Computed values

| Crystal | System | Theory | Remark | log10 of net reaction events per site per second at 150 °C, disregarding competing reactions | log10 of net reaction events per site per second at 250 °C, disregarding competing reactions | log10 of net reaction events per site per second at 350 °C, disregarding competing reactions |
|---|---|---|---|---|---|---|
| amorphous HfO<sub>2</sub> film surface with an areal OH density of 6.7/nm² | reaction [C4H9S]* + LaCp3 → C5H5* + [C4H9S]La(C5H5)2 (LaCp3 = tris(cyclopentadienyl)lanthanum) at a full inhibitor layer of butanethiol (bound by BuSH + OH* → C4H9S* + H2O; 3.3 per nm²), less one molecule per cell,, 10 Pa gas pressure, 1.19 nm² cell | transition-state theory on HSE06-D3(BJ)//r2SCAN+rVV10 | not checked against measurements; no saddle was found; one patch of a glass that a learned potential made; the products lie above the transition state; with estimated vibrations | -23.2 | -15.1 | -11.6 |